| formula | symmetry | case | functional | result | lab value |
|---|---|---|---|---|---|
| CsCl-type PdMg | Pm-3m | - | PET-OMAD-S (machine-learned potential) | elastic stiffness coefficient c11 91.06 GPa; elastic stiffness coefficient c12 100.3 GPa; elastic stiffness coefficient c44 62.77 GPa | - |
| tetragonal cadmium sulfide | P42/mnm | (110) facet, 7.5 Å film | DFT-HSE06 | work function Φ 4.89 eV | CdS (P63mc): work function 5.01 eV |
| cubic TiNi7 | Fm-3m | neutral Ni monovacancy (next to 10 Ni and 2 Ti), 32-atom cell, Ti-rich | DFT-PBEsol | defect formation energy 1.48 eV | - |
| tetragonal lanthanum vanadate | I41/a | neutral La monovacancy, 48-atom cell | DFT-PBEsol | net spin magnetization integrated over the cell 3 Bohr magnetons; highest spin magnetic moment among all atomic sites 0.213 Bohr magnetons | - |